Computed values

- ordinary Si–Si bond in the vicinity of the Si(001)/SiO$_{2}$ interface, 0.2 Å into the amorphous SiO2 from interface 2, total charge 0, reaction: Si-Si + HCl → Si-Cl + H-Si: HISS (remark: one path at one site in one model; an end point may not be fully relaxed; more than one step, with one saddle converged; not checked against measurements) energy of the transition state with respect to the neutral site plus free HCl 3.24 eV